First-principles data

* TiRuO3 (space group R3c), -3% (0001) biaxial strain: PBEsol energy relative to the unstrained structure 15.05 meV atom⁻¹, mean in-plane normal stress in the tension-positive convention -8.501 GPa
* MgCdS2 (space group R3m), -1.5% (10-10) biaxial strain: PBEsol energy relative to the unstrained structure 2.835 meV atom⁻¹, mean in-plane normal stress in the tension-positive convention -1.197 GPa
* PtNi3Al4 (space group P4/mmm), +2% biaxial strain in the (100) plane: PET-OMat-S (machine-learned potential) energy relative to the unstrained structure 3.695 meV atom⁻¹, mean in-plane normal stress in the tension-positive convention 2.332 GPa
* Li2GeS3 (lithium metathiogermanate) (space group Cc), applied [001]–[010] shear of +2.25%: PET-OMAD-S+D3(BJ) (machine-learned potential) energy relative to the unstrained structure 0.661 meV atom⁻¹, shearing stress 0.504 GPa
* Sn2Ge3Si3 (space group Pm), (001) in-plane biaxial strain of +2.4%, no out-of-plane cell relaxation: r2SCAN energy relative to the unstrained structure 13.91 meV atom⁻¹, mean in-plane normal stress in the tension-positive convention 3.679 GPa
* Ga2In2AsSb3 (space group Pm), -2% (100) biaxial strain: PET-OMat-S+D3(BJ) (machine-learned potential) energy relative to the unstrained structure 7.922 meV atom⁻¹, mean in-plane normal stress in the tension-positive convention -2.159 GPa
* CdZnF4, ultrathin sheet, uniaxial strain ε_xx = +1.2%, x ∥ shortest lattice vector: PET-OMat-S (machine-learned potential) energy relative to the unstrained structure 0.486 meV atom⁻¹, 2D uniaxial stress σ (positive in tension) 0.403 N/m
* LaLuAl2O6 (space group I-42m), +3.6% strain along the [001] axis, no transverse cell relaxation: PET-OMAD-S (machine-learned potential) energy relative to the unstrained structure 12.86 meV atom⁻¹, uniaxial stress (+ tensile, − compressive) 10.55 GPa
* WS3 (tungsten trisulfide) (space group Pm-3m), -2.4% (111) biaxial strain: r2SCAN (remark: doubtful) energy relative to the unstrained structure 11.73 meV atom⁻¹
* Fe5Co2 (space group Fmmm), +1.6% (001) biaxial strain: EAM (force field) energy relative to the unstrained structure 6.023 meV atom⁻¹, mean in-plane normal stress in the tension-positive convention 5.051 GPa
* coesite (silica), +0.75% (001) biaxial strain: PET-OMat-S (machine-learned potential) energy relative to the unstrained structure 0.872 meV atom⁻¹, mean in-plane normal stress in the tension-positive convention 1.537 GPa
* SrCu2N2 (space group P2/m), -1.5% (010) biaxial strain: SevenNet-0 (machine-learned potential) energy relative to the unstrained structure 3.476 meV atom⁻¹, mean in-plane normal stress in the tension-positive convention -2.655 GPa
* Sr2TiSnO6 (space group I4/m), -0.5% (001) biaxial strain: PBEsol energy relative to the unstrained structure 0.680 meV atom⁻¹, mean in-plane normal stress in the tension-positive convention -1.488 GPa
* Bi3SbTe6, ultrathin sheet, ε = +2% along the shortest lattice translation, zero transverse strain: PBEsol energy relative to the unstrained structure 2.098 meV atom⁻¹, 2D uniaxial stress σ (positive in tension) 1.107 N/m
* ZnC2Se2 (space group Pc), (010) in-plane biaxial strain of +2.4%, no out-of-plane cell relaxation: PBEsol energy relative to the unstrained structure 6.004 meV atom⁻¹, mean in-plane normal stress in the tension-positive convention 3.159 GPa
* CaF2 (space group P42/mnm), +3.6% biaxial strain in the (001) plane: PW91 energy relative to the unstrained structure 14.08 meV atom⁻¹, mean in-plane normal stress in the tension-positive convention 3.757 GPa
* perovskite magnesium metagermanate (space group Pnma), under uniaxial strain of -1.5% in the [001] direction: MACE-MPA-0 (machine-learned potential) energy relative to the unstrained structure 1.979 meV atom⁻¹, uniaxial stress (+ tensile, − compressive) -4.456 GPa
* tetragonal strontium stannate, -1.5% (100) biaxial strain: PBEsol energy relative to the unstrained structure 5.934 meV atom⁻¹, mean in-plane normal stress in the tension-positive convention -4.662 GPa
* Ni2Al5 (space group R-3m), (0001) in-plane biaxial strain of +1.6%, no out-of-plane cell relaxation: PET-OMat-S (machine-learned potential) energy relative to the unstrained structure 5.259 meV atom⁻¹, mean in-plane normal stress in the tension-positive convention 3.575 GPa
* Ga8TeSe7 (space group P3m1), under uniaxial strain of +1.5% in the [11-20] direction: PET-OMat-S+D3(BJ) (machine-learned potential) energy relative to the unstrained structure 1.306 meV atom⁻¹, uniaxial stress (+ tensile, − compressive) 1.119 GPa
* MoSe2 (molybdenum diselenide), ultrathin sheet, in-plane uniaxial ε = +2.4%, ⊥ shortest lattice translation: SevenNet-0 (machine-learned potential) energy relative to the unstrained structure 3.620 meV atom⁻¹, 2D uniaxial stress σ (positive in tension) 1.540 N/m
* Ge5C3 (space group Cm), (001) in-plane biaxial strain of +3%, no out-of-plane cell relaxation: PBEsol (remark: doubtful) energy relative to the unstrained structure 19.08 meV atom⁻¹
* MnFeCo2 (space group Imm2), (001) in-plane biaxial strain of +2.4%, no out-of-plane cell relaxation: PET-OMat-S (machine-learned potential) energy relative to the unstrained structure 14.73 meV atom⁻¹, mean in-plane normal stress in the tension-positive convention 8.232 GPa
* LaLuO3 (space group C2/m), +0.75% uniaxial strain along [010]: PBE energy relative to the unstrained structure 0.196 meV atom⁻¹, uniaxial stress (+ tensile, − compressive) 0.675 GPa
* W3MoO12 (space group P4mm), -1% (001) biaxial strain: PET-OMat-S (machine-learned potential) energy relative to the unstrained structure 4.023 meV atom⁻¹, mean in-plane normal stress in the tension-positive convention -4.509 GPa
* TaPbSe2 (space group P-6m2), -3% strain along the [11-20] axis, no transverse cell relaxation: LDA (remark: doubtful) energy relative to the unstrained structure 9.853 meV atom⁻¹
* Li6O2ClBr (space group P4/mmm), (001) in-plane biaxial strain of +2%, no out-of-plane cell relaxation: PBEsol energy relative to the unstrained structure 3.565 meV atom⁻¹, mean in-plane normal stress in the tension-positive convention 2.345 GPa
* Co3NiC2 (space group Pm), -2.4% (001) biaxial strain: SevenNet-0 (machine-learned potential) energy relative to the unstrained structure 7.027 meV atom⁻¹, mean in-plane normal stress in the tension-positive convention -4.899 GPa
* rutile tin dioxide (space group P4_2/mnm), under uniaxial strain of -0.8% in the [001] direction: optB88-vdW energy relative to the unstrained structure 0.689 meV atom⁻¹, uniaxial stress (+ tensile, − compressive) -2.152 GPa
* half-Heusler titanium cobalt antimonide, -1% (111) biaxial strain: LAK energy relative to the unstrained structure 3.016 meV atom⁻¹, mean in-plane normal stress in the tension-positive convention -2.760 GPa
* TaVO5 (space group P2_1/m), +1.2% (001) biaxial strain: PBE+D3(BJ) energy relative to the unstrained structure 2.622 meV atom⁻¹, mean in-plane normal stress in the tension-positive convention 3.061 GPa
* cubic strontium titanate, +0.75% (111) biaxial strain: PBEsol energy relative to the unstrained structure 1.391 meV atom⁻¹, mean in-plane normal stress in the tension-positive convention 2.752 GPa